Computed values

Crystal  Symmetry  Case  Theory  Remark  E_form [eV]
NbOCl2Br  C2  neutral Nb vacancy (V_Nb), 30 atoms per supercell, pure elements as reference  r²SCAN+D3(BJ)  doubtful: it includes the strain energy of another functional's geometry  10.92